According to PBEsol, CuAuZnGeTe4 (space group I-4) has a lowest optical phonon frequency at Γ (imaginary shown as negative) of 36.28 cm^-1.

At the PET-OMAD-S (machine-learned potential) level, SrAg2Ga (space group R-3m) shows a lowest optical phonon frequency at Γ (imaginary shown as negative) of 33.63 cm^-1.

At the HISS level, cubic perovskite SrFeO3 (space group Pm-3m) (+4.5% uniaxial strain along [001], other dimensions held) shows a lowest optical phonon frequency at Γ (imaginary shown as negative) of 137.6 cm^-1.

According to PBEsol, InCoFeV (space group F-43m) (remark: not the ground state) has a lowest optical phonon frequency at Γ (imaginary shown as negative) of 169.4 cm^-1.

According to PET-MAD-S 1.6 (machine-learned potential), ordered Ga0.2Al0.8N (space group I-4) has a lowest optical phonon frequency at Γ (imaginary shown as negative) of 256.1 cm^-1, an average lattice thermal conductivity at 300 K of 97.91 W/mK, a lattice thermal conductivity perpendicular to the c axis at 300 K of 100.9 W/mK, a κph ∥ c at 300 K of 91.95 W/mK and an isotropic average of the lattice thermal conductivity tensor at 300 K in the absence of isotopic disorder of 101.7 W/mK.

At the MACE-MPA-0 (machine-learned potential) level, CuAuAg2 (space group P4/mmm) shows a lowest optical phonon frequency at Γ (imaginary shown as negative) of 62.38 cm^-1.

According to LDA, ZrTe (space group P4/nmm) (-1.2% biaxial strain parallel to (001)) has a lowest optical phonon frequency at Γ (imaginary shown as negative) of 73.05 cm^-1.

At the PBEsol level, Zn2LaMg2 (space group I4/mmm) (-2% biaxial strain parallel to (110)) shows a lowest optical phonon frequency at Γ (imaginary shown as negative) of 93.72 cm^-1.